Computed values

## native cobalt oxide, modelled as wurtzite CoO(0001) with 5.7 bridging OH/nm², reaction O-H* + HfCp(OMe)3 → O-Hf(OMe)3* + CpH (HfCp(OMe)3 = (cyclopentadienyl)trimethoxohafnium), 1.40 nm² cell
r2SCAN+rVV10 results
remark: this method missed its lab check on barriers; includes a rearrangement of the surface; other bonds change too
ΔE‡ (from the adsorbed state): 0.71 eV

## elementary step Ni(CH$_{2}$CHCH$_{2}$)* + H* → Ni* + CH$_{3}$CHCH$_{2}$* on NiSi$_{2}$(111) with Si termination
RPBE//rev-vdW-DF2 results
remark: the saddle is only one stage's, and another may be higher; DFT didn't follow the whole path
E$_{act}$ vs. separately adsorbed reactants: 2.07 eV

## gaseous EtC≡CEt, name: 3-hexyne
binary-encounter-Bethe (BEB) theory on Hartree-Fock orbitals with an ωB97M-V threshold results
remark: not checked against measurements
electron energy E$_{max}$ at peak ionization cross section: 74 eV

## Ti(N(CH3)2)2(NH) adsorbed on N/Ti-terminated TiN(100)
rev-vdW-DF2 results
net QTAIM charge on the adsorbate: -0.37 e
work function change upon adsorption at one adsorbate per 1.07 nm²: -0.33 eV
highest harmonic wavenumber of the adsorbate: 3441 1/cm

## gas-phase dissociation RuCpEt(CO)⁺ → RuEt(CO) + Cp⁺
ωB97M-V//ωB97X-D3(BJ) results
remark: not checked against measurements
ΔE$_{diss}$(0 K): 5.38 eV

## amorphous In-Ga-Zn-O (In:Ga:Zn = 1:3:2), Ga atom (bonded to 4 O at 1.84 to 1.93 Å), defect-free, quenched sample 2
HSE06 on r2SCAN geometries results
remark: such values missed their lab check; a learned potential made the glass
NQCC C_Q for Ga-71: 16.4 MHz

## reaction Co(acac)* + H* → Co* + Hacac* on Si-terminated CoSi2(111), Hacac: acetylacetone (enol), acac: acetylacetonate
rev-vdW-DF2 results
remark: this method missed its lab check
E$_{act}$ vs. separately adsorbed reactants: 1.09 eV

## amorphous In-Ga-Zn-O (In:Ga:Zn = 3:1:2), Ga atom (bonded to 4 O; 3.95 Å from the defect) at interstitial H (charge -1; as H on metal; nearest metals In at 1.7 Å, Ga at 2.9 Å, In at 3.0 Å, In at 3.4 Å and In at 3.4 Å)
r2SCAN meta-GGA results
remark: not checked against measurements; a learned potential made the glass; usually not the lowest form at this charge; without the cell's charged background, about 0.2 eV higher per unit of positive charge; with the core hole its sign may differ
Ga 1s binding energy shift in the initial-state approximation, relative to the Ga mean in the pristine film: 0.33 eV
Ga 1s BE shift (initial state only, same atom, defective minus pristine): -0.03 eV

## 3C-CSi, substitutional tellurium impurity at the carbon site, charge +1, 1 unpaired electron, no free-carrier scattering, 1e20 defects/cm³
PBEsol (partly with r2SCAN force constants) + T-matrix and Boltzmann transport results
remark: the same calculation in r2SCAN missed its lab check on dopants that give free carriers; leaves out scattering by the defect's spin or reorientation
average phonon-defect scattering rate at 2 THz due to the mass difference only: 1.8 ns⁻¹
average phonon-defect scattering rate at 3 THz due to the mass difference only: 17 ns⁻¹
average phonon-defect scattering rate at 4 THz due to the mass difference only: 170 ns⁻¹
average phonon-defect scattering rate at 6 THz due to the mass difference only: 190 ns⁻¹
average phonon-defect scattering rate at 8 THz due to the mass difference only: 73 ns⁻¹
average phonon-defect scattering rate at 12 THz due to the mass difference only: 88 ns⁻¹

## the gas-phase reaction VH4 + NH3 → VH3(NH2) + H2
r2SCAN-D4//PBE0-D3(BJ) results
remark: not checked against measurements
molar enthalpy of reaction, Δ_rH_m, at 298 K: -148.8 kJ mol⁻¹

## Ge(111) surface with H termination, reaction SiH2Cl2(g) + H* → SiH2Cl* + HCl(g) (exchange with a surface group; the two bonds swap partners) at a surface Ge atom, 1.25 nm² cell
ωB97M-V//r2SCAN+rVV10 with a CCSD(T) cluster correction results
remark: not checked against measurements
transition-state energy relative to the adsorbed state: 2.22 eV
transition state energy with respect to the isolated reactants: 1.94 eV
energy barrier of the reverse surface reaction, from adsorbed products: 1.71 eV
energetic span δE, max(E$_{j}$ − E$_{i}$) with state j after state i, desorption included: 2.22 eV

## pristine W(110), inhibitor layer of butanethiol (bound by BuSH → C4H9* + S* + ½ H2), 1.48 nm² cell
rev-vdW-DF2//r2SCAN+rVV10 results
remark: r2SCAN+rVV10 missed its lab check on layers' densities and losses; its electronic state is in doubt; the first product reacted further; this form may be reached only by further steps
mean reaction energy of the molecules added between 2.7 and 3.4 per nm²: -2.41 eV